Computed values

[r2SCAN meta-GGA] ZnAu5 [C2/m]: unscreened plasma energy of the conduction electrons = 8.09 eV, minimum principal-axis bare plasma energy ħω_p,min = 7.70 eV, −Re(ε)/Im(ε) at a wavelength of 633 nm = 3.9, absorptance averaged over the solar spectrum in the opaque limit = 20 %, fraction of daylight transmitted by a 10-nm-thick film = 56 %, hyperbolic bandwidth = 0.00 eV
[r2SCAN meta-GGA] Pd4GaBi [Pmna]: unscreened plasma energy of the conduction electrons = 4.39 eV, minimum principal-axis bare plasma energy ħω_p,min = 4.19 eV, −Re(ε)/Im(ε) at a wavelength of 633 nm = 0.31, absorptance averaged over the solar spectrum in the opaque limit = 35 %, fraction of daylight transmitted by a 10-nm-thick film = 25 %, hyperbolic bandwidth = 0.00 eV